{"formula": "monoclinic HfZr5N6", "sg": "C2/m, #12", "xc": "DFT-r2SCAN", "volume [Å³/atom]": 12.0}
{"formula": "orthorhombic MnNiGe", "sg": "Pnma", "xc": "DFT-r2SCAN", "shear modulus [GPa]": 52, "Young's modulus [GPa]": 137}